Compound & Case & Theory & Remark & W–H bond length [angstrom] & Shortest W–W bond length [angstrom] & d_max(W–W) [angstrom] \\
\hline
W(110) (clean surface) & surface W atom (bonded to H and 10 W; level with the adsorbate-free surface's top heavy atom) beside reacted B2H6 (split into BH3 (on W), BH2 (on W) and H (on W)), surface coverage 0.88 nm⁻² & r2SCAN+rVV10 & other products may be lower & 1.94 & 2.68 & 3.16 \\